Computed values

compound & space group & theory & remark & formation enthalpy [eV atom⁻¹] \\
\hline
Cu$_2$AgCo$_3$ & No. 156 & DFT-PBEsol & - & 0.22 \\
NiPt2 & Cmmm & DFT-r2SCAN & - & -0.09 \\
Al$_3$PAs$_2$ & No. 164 & r2SCAN+D3(BJ) & doubtful: it includes the strain energy of another functional's geometry & -0.31 \\
FeTlF$_6$ & No. 148 & DFT-r2SCAN & - & -2.28 \\
Nb5Mn4Cu & P4/mmm & DFT-r2SCAN & - & 0.05 \\
InAuS$_2$ & No. 84 & RPA@r2SCAN & - & -0.44 \\
Cu$_7$V & No. 225 & DFT-HSE06 & - & 0.06 \\
FeCrNb$_4$B$_4$ & No. 83 & DFT-PBEsol & - & -0.69 \\